Calculated properties

We ran transition-state theory on r²SCAN+rVV10 on a free-standing h-BN monolayer with one H₂S molecule on it and a four-atom pore (one N and its three neighbours removed) whose 6 edge atoms are replaced by O (remark: not checked against measurements; rough, by a factor of ten or more; no tunnelling) and found that its log10(rate/s⁻¹) for single-pore barrier crossing from the gas (p = 1 bar, T = 25 °C) is -35.3, its log10 of the pre-exponential term of the membrane-crossing rate in s⁻¹ per pore, from feed gas at 1 bar and 25 °C is 2.3, its log10(rate/s⁻¹) for single-pore barrier crossing from the gas (p = 1 bar, T = 400 °C) is -13.2 and its log10 of the pre-exponential term of the membrane-crossing rate in s⁻¹ per pore, from feed gas at 1 bar and 400 °C is 3.4.
When a free-standing graphene sheet with a six-atom vacancy (one ring), N substituted at its 6 edge sites and one N₂ molecule on top is calculated with transition-state theory on r²SCAN+rVV10 (remark: not checked against measurements; rough, by a factor of ten or more; no tunnelling), the log10(rate/s⁻¹) for single-pore barrier crossing from the gas (p = 1 bar, T = 25 °C) is -0.7, the log10 of the pre-exponential term of the membrane-crossing rate in s⁻¹ per pore, from feed gas at 1 bar and 25 °C is 4.5, the log10(rate/s⁻¹) for single-pore barrier crossing from the gas (p = 1 bar, T = 400 °C) is 2.8 and the log10 of the pre-exponential term of the membrane-crossing rate in s⁻¹ per pore, from feed gas at 1 bar and 400 °C is 5.1.